Simulation summary

[r2SCAN] BaSr3Ag4 in Im-3m: Ba–Ag nearest-neighbor distance = 3.41 Å, Sr–Ag nearest-neighbor distance = 3.41 Å
[r2SCAN] Rh4Pt4Sn in I4/mmm: Rh–Pt nearest-neighbor distance = 2.75 Å, Rh–Sn nearest-neighbor distance = 2.76 Å
[r2SCAN+U] Ra2MnTaO6 in I4/mmm: Mn–O nearest-neighbor distance = 1.96 Å, Ta–O nearest-neighbor distance = 1.97 Å, Ra–O nearest-neighbor distance = 2.83 Å
[r2SCAN] YPd3 in P63/mmc: smallest palladium–palladium separation d_min = 2.83 Å, Y–Pd nearest-neighbor distance = 2.92 Å
[r2SCAN] CuZn2MnSe4 in I-42m: Cu–Se nearest-neighbor distance = 2.40 Å, Zn–Se nearest-neighbor distance = 2.45 Å, Mn–Se nearest-neighbor distance = 2.48 Å
[r2SCAN] Hf2AgZn3 in Fmmm: smallest zinc–zinc separation d_min = 2.50 Å, Ag–Zn nearest-neighbor distance = 2.59 Å, Hf–Zn nearest-neighbor distance = 2.93 Å, Hf–Ag nearest-neighbor distance = 2.96 Å
[r2SCAN] GdMgCu in P-62m: Mg–Cu nearest-neighbor distance = 2.73 Å, Gd–Cu nearest-neighbor distance = 3.04 Å
[r2SCAN+rVV10] La4SbPTe2 in P2/m: La–P nearest-neighbor distance = 3.03 Å, La–Sb nearest-neighbor distance = 3.16 Å, La–Te nearest-neighbor distance = 3.22 Å
[r2SCAN] Ca5Mg3 in I4/mcm: smallest magnesium–magnesium separation d_min = 3.09 Å, Ca–Mg nearest-neighbor distance = 3.39 Å
[r2SCAN] YScPt4Si2 in Amm2: Pt–Si nearest-neighbor distance = 2.42 Å, Sc–Si nearest-neighbor distance = 2.81 Å, Y–Si nearest-neighbor distance = 2.82 Å
[r2SCAN+rVV10] Rb2CdU3S8 in R3m: Cd–S nearest-neighbor distance = 2.68 Å, U–S nearest-neighbor distance = 2.70 Å, Rb–S nearest-neighbor distance = 3.12 Å
[r2SCAN] Sc3Ru2Rh in P4/mmm: Sc–Ru nearest-neighbor distance = 2.74 Å, Sc–Rh nearest-neighbor distance = 2.79 Å
[r2SCAN] YMg3Co in P21/m: Mg–Co nearest-neighbor distance = 2.71 Å, Y–Co nearest-neighbor distance = 2.73 Å
[r2SCAN] Au7Al2Sn2 in P-1: Au–Al nearest-neighbor distance = 2.59 Å, Au–Sn nearest-neighbor distance = 2.77 Å
[r2SCAN] Sr2AuIn in P21/m: Au–In nearest-neighbor distance = 2.85 Å, Sr–Au nearest-neighbor distance = 3.36 Å
[r2SCAN] Ga2SeS2 in Imm2: Ga–S nearest-neighbor distance = 2.33 Å, Ga–Se nearest-neighbor distance = 2.33 Å
[r2SCAN+rVV10] Na4NdSm3Se8 in R-3m: Sm–Se nearest-neighbor distance = 2.92 Å, Nd–Se nearest-neighbor distance = 2.95 Å, Na–Se nearest-neighbor distance = 3.00 Å
[r2SCAN] Na2Os4O7(SeO3)4 in P-1: Se–O nearest-neighbor distance = 1.65 Å, Os–O nearest-neighbor distance = 1.85 Å, Na–O nearest-neighbor distance = 2.34 Å
[r2SCAN] Pd2AuSn4 in R-3m: Pd–Sn nearest-neighbor distance = 2.70 Å, Pd–Au nearest-neighbor distance = 2.78 Å
[r2SCAN+rVV10] MoO3 in Pc: Mo–O nearest-neighbor distance = 1.75 Å
[r2SCAN] Y3ScGa2 in Ibam: Sc–Ga nearest-neighbor distance = 2.95 Å, Y–Ga nearest-neighbor distance = 3.00 Å
[r2SCAN] Ba2PtAu6Bi in C2/m: Pt–Au nearest-neighbor distance = 2.71 Å, Au–Bi nearest-neighbor distance = 2.90 Å, Ba–Au nearest-neighbor distance = 3.34 Å
[r2SCAN] SrY3Al8 in P3m1: smallest aluminum–aluminum separation d_min = 2.74 Å, Y–Al nearest-neighbor distance = 3.24 Å, Sr–Al nearest-neighbor distance = 3.29 Å
[r2SCAN+rVV10] Tl2MnV2Te6 in C2/m: V–Te nearest-neighbor distance = 2.72 Å, Mn–Te nearest-neighbor distance = 2.73 Å, Tl–Te nearest-neighbor distance = 3.29 Å
[r2SCAN] Hf2BSb in P63/mmc: Hf–B nearest-neighbor distance = 2.38 Å, Hf–Sb nearest-neighbor distance = 2.99 Å
[r2SCAN] Ta4C2PS in P-6m2: Ta–C nearest-neighbor distance = 2.18 Å, Ta–P nearest-neighbor distance = 2.57 Å, Ta–S nearest-neighbor distance = 2.62 Å
[r2SCAN+U+rVV10] Rb2MnPdBr6 in Fm-3m: Mn–Br nearest-neighbor distance = 2.63 Å, Pd–Br nearest-neighbor distance = 2.64 Å, Rb–Br nearest-neighbor distance = 3.72 Å
[r2SCAN] TbRh3B in Pm-3m: Rh–B nearest-neighbor distance = 2.09 Å, Tb–Rh nearest-neighbor distance = 2.95 Å
[r2SCAN] TaCo4Pd in F-43m: smallest cobalt–cobalt separation d_min = 2.35 Å, Ta–Co nearest-neighbor distance = 2.77 Å, Co–Pd nearest-neighbor distance = 2.78 Å
[r2SCAN] BaSr6Ca5 in Immm: Sr–Ca nearest-neighbor distance = 4.06 Å, smallest calcium–calcium separation d_min = 4.10 Å, Ba–Ca nearest-neighbor distance = 4.23 Å
[r2SCAN] Mg2Ni2Ga in C2/c: Ni–Ga nearest-neighbor distance = 2.32 Å, Mg–Ni nearest-neighbor distance = 2.70 Å
[r2SCAN] BaZnIn2Sn in Imm2: Zn–In nearest-neighbor distance = 2.66 Å, Zn–Sn nearest-neighbor distance = 2.81 Å, Ba–In nearest-neighbor distance = 3.67 Å